LDA predicts that a two-dimensional structure of GeSe has a mean distance to the nearest neighbour of 2.535 Å, a height between the outermost atoms of 2.880 Å, a lattice constant a of 3.718 Å, a lattice constant b of 10.09 Å and a mean distance from the Se site to its 3 nearest neighbours of 2.552 Å.
LDA predicts that ZnCu₂SiSe₄ [P3̄m1, trigonal] (remark: doubtful) has a density of states within about 0.2 eV of the Fermi level of 0.440 states/eV per atom.